Computed values

Cs4CuAgAs2 [No. 12]
functional: r2SCAN
bulk elastic modulus: 18 GPa

TiNbPd14 [No. 65]
functional: MACE-MPA-0 (machine-learned potential)
bulk elastic modulus: 173 GPa

CaMgZn2Al [I-4m2]
functional: SevenNet-l3i5 (machine-learned potential)
bulk elastic modulus: 47 GPa

Ag2In4AsPTe4 [No. 21]
functional: PBEsol
remark: doubtful: it relaxed to a cell whose proportions differ from the given one's by over 8%
bulk elastic modulus: 49 GPa

Pd2AsTe [P21/c]
functional: PET-OMat-S (machine-learned potential)
bulk elastic modulus: 85 GPa

Pd2SnSe3 [P-3m1]
functional: PET-OMat-S (machine-learned potential)
bulk elastic modulus: 53 GPa

Zr6CO2 [No. 162]
functional: r2SCAN
bulk elastic modulus: 166 GPa

hR24-WB3
functional: PBEsol
bulk elastic modulus: 300 GPa

HfCrP [P-62m]
functional: MACE-MPA-0 (machine-learned potential)
bulk elastic modulus: 194 GPa

Li3Ag4Au4 [Cm]
functional: PET-OMAD-S (machine-learned potential)
bulk elastic modulus: 94 GPa

BaSrLaO3 [No. 15]
functional: MACE-MPA-0 (machine-learned potential)
bulk elastic modulus: 64 GPa

La6C2BiSb [Fm-3m]
functional: SOGGA
bulk elastic modulus: 69 GPa

HfZr4SSe9 [No. 8]
functional: PET-MAD-S 1.6+D3(BJ) (machine-learned potential)
bulk elastic modulus: 36 GPa

TiMnIrZn [No. 216]
functional: PBEsol
bulk elastic modulus: 197 GPa

BaSrNb4O12 [No. 10]
functional: SevenNet-0 (machine-learned potential)
bulk elastic modulus: 100 GPa

Y2Pt6Si [No. 166]
functional: PET-OMAD-S (machine-learned potential)
bulk elastic modulus: 179 GPa